Task: estimate the rev-vdW-DF2//r²SCAN+rVV10 result for the reaction PH3(g) → PH2* + H* (dissociative adsorption) at the two atoms of one dimer (bare Si and bare Si) on clean Si(001)-2×1 with a single Ge atom at the nearest non-bonded equivalent surface site (2.36 nm² cell) (remark: not checked against measurements; the adsorbed state is at another site).
Answer: ΔE_ads before reaction (negative if bound) -1.19 eV

Task: estimate the B2GP-PLYP-D3(BJ)//ωB97X-D3(BJ) result for the gas-phase dissociative electron attachment e⁻ + RuI2(CO) → RuI(CO)⁻ + I (remark: not checked against measurements).
Answer: thermochemical threshold at 0 K -0.31 eV

Q: What does HSE06 on r²SCAN geometries give for a Ga atom (neighbours O at 1.88, 1.93 and 1.97 Å; H at 1.84 Å; nearest metal Ga at 2.93 Å; 1.84 Å from the defect) with the most spin in its sphere at an O vacancy holding one H (charge 0; as H on metal; the missing O was bonded to 2 Ga and 2 Zn; nearest metals Ga at 1.9 Å, Zn at 2.1 Å, Ga at 2.1 Å, Zn at 3.2 Å and Ga at 3.2 Å) in amorphous gallium zinc oxide with an atomic Ga:Zn ratio of 2:1 (remark: not checked against measurements; a learned potential made the glass; this method's Ga and In couplings were 30 to 70% too small in two measured radicals; the isotropic part lacks core polarization; this form is never the stable one in HSE06)?
A: The Ga-69 isotropic HFCC is 2386 MHz, the ⁶⁹Ga hyperfine tensor principal component with the smallest absolute value is 2315 MHz, the ⁶⁹Ga hyperfine coupling Ayy (intermediate-magnitude principal value) is 2320 MHz and the largest-magnitude ⁶⁹Ga A-tensor principal component is 2523 MHz.

Task: estimate the rev-vdW-DF2 result for an ordered monolayer of the alkyne C10H18 (R-C≡CH → RCC* + ½ H2, R = octyl) on (100) face of bare copper (3.94 molecules per nm², 1 per cell) (remark: this kind of calculation missed its lab check; such changes were mostly too negative).
Answer: coating-induced work function change -1.55 eV